r2SCAN+rVV10 run on adsorbate-free m-ZrO2(001), etch step CF3I(g) → CF3 (on 1 O and 1 Zr) + I (on 2 Zr), with the surface's O-Zr formed (CF3I breaking its C-I bond), 1.07 nm² cell (remark: the surface is metastable, as it has a lower form) finished: ΔZPE of activation from the adsorbed state = -0.03 eV, ZPE correction to the transition-state energy (vs. separated reactants) = -0.01 eV, ΔZPE_ads (before reaction) = 0.02 eV, zero-point correction to ΔE_r, infinitely separated reactants to product = 0.05 eV
scalar-relativistic PBE0 run on isolated neutral Lu–Hg diatomic system, lowest electronic state found, relative to the separate atoms (remark: not checked against measurements) finished: interaction energy at a separation of 2.8 Å = -0.237 eV
transition-state theory on RPBE with PBEsol's prefactor run on single Ag adatom at a densely packed step edge of V(110) (remark: the same calculation in r2SCAN+rVV10 missed its lab check on barriers) finished: step-edge diffusion hop rate per path along the lower side of the step at 25 °C = 3.5e+09 s⁻¹, step-edge diffusion hop rate per path along the lower side of the step at 100 °C = 1.2e+10 s⁻¹, step-edge diffusion hop rate per path along the lower side of the step at 250 °C = 4.9e+10 s⁻¹
HSE run on C dangling bond (backed by three C, a C on a Si site of the top layer) with added SH near the interface of SiO2 on the polar faces of 4H-SiC (model 4), 1.1 Å into the 4H-SiC from interface 1, the Si face, (0001), of 4H-SiC against SiO2 (remark: one site in one model; a metastable level; a lower structure may be missing; the passivant also bonds to other atoms; its rebonding leaves an atom further out short of a bond; its depth differs with its charge; this method missed its lab check) finished: E_t − E_v (+2/+1), 4H-SiC = 0.04 eV
RPBE + harmonic transition-state theory on rescaled rev-vdW-DF2 geometries and vibrations run on O diffusion toward the surface at the Si-terminated (021) face of C49-phase TiSi2, axes a < c < b, 1.2 O atoms/nm², from its most stable site up to 2.37 Å deep to that on the surface (remark: not checked against measurements; the real surface would probably be partly covered by its own adatoms; metastable, as a structure with a displaced host atom lies lower; the saddle leads to a state with a displaced host atom) finished: log₁₀[k(200 °C)/s⁻¹] = 9.7, log₁₀[k(300 °C)/s⁻¹] = 10.3, log₁₀[k(400 °C)/s⁻¹] = 10.6
HSE06 on r2SCAN geometries run on amorphous 5:1:6 indium-gallium-zinc oxide, O atom (bonded to 1 In, 1 Ga and 2 Zn; 3.54 Å from the defect) at an O vacancy with one H 3.3 Å away (charge -1; as H on metal; the missing O was bonded to 2 In and 2 Zn; the metals nearest to the vacant site are In at 1.6 Å, Zn at 1.8 Å, Zn at 2.0 Å, Zn at 2.3 Å and Zn at 3.6 Å) (remark: such values missed their lab check; a learned potential made the glass; it may ionize in a larger cell; metals trap two of the electrons, and in HSE06 such forms are almost never as stable as charge +1) finished: C_Q(¹⁷O) = 1.83 MHz
r²SCAN run on interstitial hydrogen close to the interface of o-Hf0.5Zr0.5O2(100) with amorphous Al2O3, 0.9 Å into the orthorhombic Hf0.5Zr0.5O2 from interface 2, bonded to 1 O at charge +1, bonded to 1 Al + 1 Hf + 1 Zr at charge -1 (remark: one site in one model; shallow levels aren't counted) finished: preferred charge state with E_F at the top of the valence band of orthorhombic Hf0.5Zr0.5O2 = 1 e, most stable charge state for E_F at the conduction band minimum of orthorhombic Hf0.5Zr0.5O2 = -1 e
ωB97M-V//ωB97X-D3(BJ) (ωB97X-V for some structures) run on ligand-exchange reaction WCl6 + Al(N(CH3)2)3 → W(N(CH3)2)Cl5 + Al(N(CH3)2)2Cl in the gas phase (remark: not checked against measurements) finished: ΔH_TS (298 K, singlet, step 1 of 2, vs. separated reactants) = 8.9 kJ mol⁻¹